formula & space group & case & method & remark & result \\
\hline
ZnAl2GeAs4 & I-42m & temperature: 300 & r2SCAN meta-GGA & - & κ_L along the highest-κ direction at room temperature (r2SCAN, BTE) 29.48 W m⁻¹ K⁻¹; mean κ_lat at room temperature with no phonon–isotope scattering (r2SCAN phonon BTE) 30.35 W m⁻¹ K⁻¹; 4ph scattering rate Γ_4ph normalised by the total rate for heat-carrying modes at room temperature (BTE with r2SCAN force constants) 9.7 %; mean free path above which phonons carry half of the heat at room temperature (Boltzmann transport, r²SCAN) 339.3 nm; lattice thermal conductivity κ_a at room temperature from r2SCAN BTE calculations 29.48 W m⁻¹ K⁻¹; component of the lattice thermal conductivity tensor along b at room temperature (DFT-r2SCAN, BTE) 29.48 W m⁻¹ K⁻¹ \\
Ti23N40 & I4/mmm, tetragonal & - & r2SCAN meta-GGA & - & E_f -1.33 eV per atom \\
K2SnH6 & Fm-3m, cubic & - & r²SCAN with the gap of HSE06, with independent particles & - & film extinction coefficient at 193 nm 1.30; film refractive index at 193 nm 2.64 \\
Ag2ScInS4 & Imma, orthorhombic & - & HSE06 hybrid DFT & - & calculated E_g^dir 0.99 eV; theoretical density 5.29 g/cm3; decomposition energy (negative if stable) 85 meV per atom \\
ZnBe4O5 & P2_1, monoclinic & bands: hse06, direction: fastest, kelvin: 600, field: 100, length: 50, deformation: 0.5 & ensemble Monte Carlo (on r²SCAN's valleys corrected by HSE06, with an input set by hand) & with an input chosen by hand & peak electron drift velocity at 600 K 2.06 10⁷ cm/s; electric field to reach 90% of the maximum electron drift velocity at 600 K 1000 kV/cm; drift velocity of electrons at 600 K in an electric field of 100 kV/cm 0.41 10⁷ cm/s; mean electron energy ⟨E⟩ (F = 100 kV/cm, T = 600 K) 0.085 eV; mean electron velocity over the first 50 nm of travel (E = 100 kV/cm, T = 600 K) 0.40 10⁷ cm/s; electron drift mobility in the field direction from Monte Carlo simulation at 600 K 46 cm2/V·s \\
PtTe6 & R-3, rhombohedral & - & r²SCAN+rVV10 & - & atomic volume 28.1 Å^3/atom \\
lead hafnium oxide (PbHfO3) & R3c, rhombohedral & - & Meep, on r²SCAN with the gap of HSE06 & - & wire grid polarizer contrast ratio at 193 nm 34.2 dB; WGP transmittance at 193 nm 18 % \\
CsHf4Zr6As8Te4 & P2/m & - & r2SCAN meta-GGA & - & atomic volume 25.2 Å^3/atom \\